According to r²SCAN, Ru2HfIn (P4/mmm) has a 4d-projected electron count per Ru site in the occupied bands of 7.5, a DOS-weighted average of E − EF over occupied Ru 4d states of -1.82 eV, a 5d-projected electron count per Hf site in the occupied bands of 2.8, a DOS-weighted average of E − EF over occupied Hf 5d states of -2.42 eV, a 5s-projected electron count per In site in the occupied bands of 1.0 and a DOS-weighted average of E − EF over occupied In 5s states of -6.28 eV.
According to r2SCAN+rVV10, Fr2CuInCl6 (#225) has a 3d-projected electron count per Cu site in the occupied bands of 9.8, an occupied Cu 3d band center relative to the valence band maximum of -0.70 eV, a 5s-projected electron count per In site in the occupied bands of 0.9, an occupied In 5s band center relative to the valence band maximum of -7.37 eV, a 5p-projected electron count per In site in the occupied bands of 1.4 and a 3p-projected electron count per Cl site in the occupied bands of 5.6.
According to r2SCAN+rVV10, KPbPS4 (#62) has a 3p-projected electron count per K site in the occupied bands of 6.0, an occupied K 3p band center relative to the valence band maximum of -13.00 eV, a 6s-projected electron count per Pb site in the occupied bands of 2.0, an occupied Pb 6s band center relative to the valence band maximum of -6.40 eV, a 6p-projected electron count per Pb site in the occupied bands of 1.4 and a 3p-projected electron count per P site in the occupied bands of 2.8.
At the r²SCAN level, Er2Rh3Ge5 (#15) shows a 5d-projected electron count per Er site in the occupied bands of 2.1, a DOS-weighted average of E − EF over occupied Er 5d states of -3.06 eV, a 4d-projected electron count per Rh site in the occupied bands of 8.4, a DOS-weighted average of E − EF over occupied Rh 4d states of -3.29 eV, a 4s-projected electron count per Ge site in the occupied bands of 1.3 and a DOS-weighted average of E − EF over occupied Ge 4s states of -9.37 eV.
According to r²SCAN, Ti2Pt2In (#136) has a 3d-projected electron count per Ti site in the occupied bands of 2.8, a DOS-weighted average of E − EF over occupied Ti 3d states of -2.20 eV, a 5d-projected electron count per Pt site in the occupied bands of 8.9, a DOS-weighted average of E − EF over occupied Pt 5d states of -4.05 eV, a 5s-projected electron count per In site in the occupied bands of 1.2 and a DOS-weighted average of E − EF over occupied In 5s states of -6.23 eV.
According to r²SCAN, Zr3N2 (P-3m1) has a 4d-projected electron count per Zr site in the occupied bands of 2.6, a DOS-weighted average of E − EF over occupied Zr 4d states of -2.72 eV, a 2p-projected electron count per N site in the occupied bands of 4.1 and a DOS-weighted average of E − EF over occupied N 2p states of -5.03 eV.
At the r²SCAN level, Ba2WO5 (#62) shows a 5p-projected electron count per Ba site in the occupied bands of 5.9, an occupied Ba 5p band center relative to the valence band maximum of -10.62 eV, a 5d-projected electron count per W site in the occupied bands of 3.1, an occupied W 5d band center relative to the valence band maximum of -3.95 eV, a 2p-projected electron count per O site in the occupied bands of 5.1 and an occupied O 2p band center relative to the valence band maximum of -2.04 eV.
According to r²SCAN, TmRu2Ge2 (I4/mmm) has a 4p-projected electron count per Ge site in the occupied bands of 2.8 and a DOS-weighted average of E − EF over occupied Ge 4p states of -3.66 eV.
At the r²SCAN level, Sr4(BO3)2(O2) (#2) shows a 2p-projected electron count per B site in the occupied bands of 1.0, an occupied B 2p band center relative to the valence band maximum of -4.91 eV, a 2p-projected electron count per O site in the occupied bands of 5.0 and an occupied O 2p band center relative to the valence band maximum of -3.22 eV.
At the r2SCAN+rVV10 level, C9H12ClN3O3Zn (#2) shows a 2p-projected electron count per N site in the occupied bands of 3.6, an occupied N 2p band center relative to the valence band maximum of -5.99 eV, a 1s-projected electron count per H site in the occupied bands of 0.6, an occupied H 1s band center relative to the valence band maximum of -6.26 eV, a 3d-projected electron count per Zn site in the occupied bands of 10 and an occupied Zn 3d band center relative to the valence band maximum of -5.39 eV.
According to r2SCAN+rVV10, KAgZn2Cl6 (C2/c) has a 3p-projected electron count per K site in the occupied bands of 6.0, an occupied K 3p band center relative to the valence band maximum of -12.07 eV, a 4d-projected electron count per Ag site in the occupied bands of 9.9, an occupied Ag 4d band center relative to the valence band maximum of -1.65 eV, a 3d-projected electron count per Zn site in the occupied bands of 10 and an occupied Zn 3d band center relative to the valence band maximum of -5.96 eV.
At the r²SCAN level, SrZrSiO5 (#15) shows a 4d-projected electron count per Zr site in the occupied bands of 1.7, an occupied Zr 4d band center relative to the valence band maximum of -2.81 eV, a 3p-projected electron count per Si site in the occupied bands of 0.9, an occupied Si 3p band center relative to the valence band maximum of -3.76 eV, a 2p-projected electron count per O site in the occupied bands of 5.1 and an occupied O 2p band center relative to the valence band maximum of -1.98 eV.
According to r²SCAN, Sc5Al2Bi2 (#64) has a 6p-projected electron count per Bi site in the occupied bands of 4.0 and a DOS-weighted average of E − EF over occupied Bi 6p states of -2.69 eV.
According to r²SCAN, La21Mn8Sn7C12 (#225) has a 5s-projected electron count per Sn site in the occupied bands of 1.4, a DOS-weighted average of E − EF over occupied Sn 5s states of -6.72 eV, a 5p-projected electron count per Sn site in the occupied bands of 3.2, a DOS-weighted average of E − EF over occupied Sn 5p states of -1.29 eV, a 2p-projected electron count per C site in the occupied bands of 3.2 and a DOS-weighted average of E − EF over occupied C 2p states of -3.03 eV.
According to r²SCAN, Sc5GeBi2 (#62) has a 6s-projected electron count per Bi site in the occupied bands of 1.6, a DOS-weighted average of E − EF over occupied Bi 6s states of -11.66 eV, a 6p-projected electron count per Bi site in the occupied bands of 4.0 and a DOS-weighted average of E − EF over occupied Bi 6p states of -3.25 eV.
According to r2SCAN+rVV10, IrTe5 (#12) has a 5d-projected electron count per Ir site in the occupied bands of 8.0, a DOS-weighted average of E − EF over occupied Ir 5d states of -2.99 eV, a 5s-projected electron count per Te site in the occupied bands of 1.9, a DOS-weighted average of E − EF over occupied Te 5s states of -11.58 eV, a 5p-projected electron count per Te site in the occupied bands of 4.0 and a DOS-weighted average of E − EF over occupied Te 5p states of -3.44 eV.
At the r2SCAN+rVV10 level, BaPdPtBi2 (#11) shows a 6s-projected electron count per Bi site in the occupied bands of 1.8, a DOS-weighted average of E − EF over occupied Bi 6s states of -11.16 eV, a 6p-projected electron count per Bi site in the occupied bands of 3.6 and a DOS-weighted average of E − EF over occupied Bi 6p states of -3.12 eV.
According to r²SCAN, Cs3Cr2O8H (#12) has a 5p-projected electron count per Cs site in the occupied bands of 5.9, an occupied Cs 5p band center relative to the valence band maximum of -5.69 eV, a 3d-projected electron count per Cr site in the occupied bands of 3.9, an occupied Cr 3d band center relative to the valence band maximum of -3.09 eV, a 2p-projected electron count per O site in the occupied bands of 4.8 and an occupied O 2p band center relative to the valence band maximum of -1.64 eV.
At the r²SCAN level, BaRh2Sn (#59) shows a 5p-projected electron count per Sn site in the occupied bands of 2.8 and a DOS-weighted average of E − EF over occupied Sn 5p states of -2.87 eV.
At the r²SCAN level, Ta5W3 (P4/mmm) shows a 5d-projected electron count per Ta site in the occupied bands of 4.0, a DOS-weighted average of E − EF over occupied Ta 5d states of -1.97 eV, a 5d-projected electron count per W site in the occupied bands of 5.0 and a DOS-weighted average of E − EF over occupied W 5d states of -2.01 eV.
At the r2SCAN+rVV10 level, C14H12ClNO2S (#2) shows a 2p-projected electron count per N site in the occupied bands of 3.6, an occupied N 2p band center relative to the valence band maximum of -6.65 eV, a 3p-projected electron count per S site in the occupied bands of 3.9, an occupied S 3p band center relative to the valence band maximum of -3.10 eV, a 3p-projected electron count per Cl site in the occupied bands of 5.1 and an occupied Cl 3p band center relative to the valence band maximum of -3.53 eV.
According to r2SCAN+rVV10, CsPbRuBr6 (#5) has a 5p-projected electron count per Cs site in the occupied bands of 6.0, an occupied Cs 5p band center relative to the valence band maximum of -8.06 eV, a 6s-projected electron count per Pb site in the occupied bands of 2.0, an occupied Pb 6s band center relative to the valence band maximum of -7.45 eV, a 6p-projected electron count per Pb site in the occupied bands of 1.4 and a 4d-projected electron count per Ru site in the occupied bands of 6.8.
At the r²SCAN level, TaNb2Si2 (#127) shows a 5d-projected electron count per Ta site in the occupied bands of 4.0, a DOS-weighted average of E − EF over occupied Ta 5d states of -2.68 eV, a 4d-projected electron count per Nb site in the occupied bands of 4.5, a DOS-weighted average of E − EF over occupied Nb 4d states of -3.07 eV, a 3p-projected electron count per Si site in the occupied bands of 2.8 and a DOS-weighted average of E − EF over occupied Si 3p states of -4.39 eV.
At the r²SCAN level, VO(AsO4) (#33) shows a 2p-projected electron count per O site in the occupied bands of 4.8 and an occupied O 2p band center relative to the valence band maximum of -2.46 eV.